DFT results

Within r2SCAN+DMFT at 600 K with no U on the anions, Ni11GaGe4Si2O24 (P-3m1) (double counting: following, bands: r2scan, kelvin: 600, wavelength: 5000) is found to have a PM-phase bandgap Eg in the DMFT calculation of optical spectra of 0.0 eV, a DMFT reflectance at 5000 nm of 71 %, an absorption coefficient at a wavelength of 5000 nm from dynamical mean-field theory of 16.8 per μm, a ratio of DMFT to DFT optical spectral weight up to 0.5 eV of 21 %, a solar absorptance αs of a planar surface (DMFT) of 84 % and a DMFT-calculated visible light transmission (VLT) through a 10 nm metal layer of 95 %.
Within r2SCAN+DMFT at 600 K with no U on the anions and no 4f levels on trivalent Ce, CeN₂Ti (Pnma, #62) (double counting: following, bands: r2scan, kelvin: 600, wavelength: 5000) is found to have a PM-phase bandgap Eg in the DMFT calculation of optical spectra of 0.0 eV, a DMFT reflectance at 5000 nm of 87 %, a solar absorptance αs of a planar surface (DMFT) of 62 % and a DMFT-calculated visible light transmission (VLT) through a 10 nm metal layer of 49 %.
N₅Sc₄Ta (C2/m, #12) (double counting: following, bands: r2scan, kelvin: 600, wavelength: 633) was studied in r2SCAN+DMFT at 600 K with no U on the anions, where its PM-phase bandgap Eg in the DMFT calculation of optical spectra equals 0.0 eV, its DMFT reflectance at 633 nm equals 58 %, its absorption coefficient at a wavelength of 633 nm from dynamical mean-field theory equals 34.0 per μm, its ratio of DMFT to DFT optical spectral weight up to 0.5 eV equals 101 %, its DMFT solar absorptance of a flat metal surface equals 43 % and its DMFT-calculated visible light transmission (VLT) through a 10 nm layer equals 84 %.
CuNiO₄V (Cmcm, #63) (double counting: following, bands: r2scan, kelvin: 600, wavelength: 633) was studied in r2SCAN+DMFT at 600 K with no U on the anions, where its PM-phase bandgap Eg in the DMFT calculation of optical spectra equals 2.0 eV, its DMFT reflectance at 633 nm equals 23 %, its absorption coefficient at a wavelength of 633 nm from dynamical mean-field theory equals 0.0 per μm, its E(α = 5 μm⁻¹) in DMFT (insulator) equals 2.2 eV and its DMFT solar absorptance of an insulating film 200 nm thick equals 31 %.
B₆CoEr₂ (P4/mbm, #127) (double counting: fixed, bands: r2scan, kelvin: 600, wavelength: 5000) was studied in r2SCAN+DMFT at 600 K with a fixed double counting (remark: 4f levels left out), where its PM-phase bandgap Eg in the DMFT calculation of optical spectra equals 0.0 eV, its DMFT reflectance at 5000 nm equals 89 %, its absorption coefficient at a wavelength of 5000 nm from dynamical mean-field theory equals 30.2 per μm, its ratio of DMFT to DFT optical spectral weight up to 0.5 eV equals 96 %, its solar absorptance αs of a planar surface (DMFT) equals 46 % and its DMFT-calculated visible light transmission (VLT) through a 10 nm metal layer equals 34 %.
Within r2SCAN+DMFT at 600 K with no U on the anions and a fixed double counting, Cu₂LiMn₆Te₉ (Imm2, #44) (double counting: fixed, bands: r2scan, kelvin: 600, wavelength: 5000) is found to have a PM-phase bandgap Eg in the DMFT calculation of optical spectra of 0.0 eV, a DMFT reflectance at 5000 nm of 74 %, an absorption coefficient at a wavelength of 5000 nm from dynamical mean-field theory of 16.0 per μm, a ratio of DMFT to DFT optical spectral weight up to 0.5 eV of 67 %, a solar absorptance αs of a planar surface (DMFT) of 66 % and a DMFT-calculated visible light transmission (VLT) through a 10 nm metal layer of 53 %.
Within r2SCAN+DMFT at 600 K with a fixed double counting, BaCo₂Ge₂ (I4/mmm, #139) (double counting: fixed, bands: r2scan, kelvin: 600, wavelength: 5000) is found to have a PM-phase bandgap Eg in the DMFT calculation of optical spectra of 0.0 eV, a DMFT reflectance at 5000 nm of 87 %, an absorption coefficient at a wavelength of 5000 nm from dynamical mean-field theory of 25.7 per μm, a ratio of DMFT to DFT optical spectral weight up to 0.5 eV of 95 %, a solar absorptance αs of a planar surface (DMFT) of 51 % and a DMFT-calculated visible light transmission (VLT) through a 10 nm metal layer of 31 %.